DFT results

| Crystal | Symmetry | Functional | Bulk modulus [GPa] |
|---|---|---|---|
| RuNiPr<sub>2</sub> | P2<sub>1</sub>/m | r²SCAN | 64 |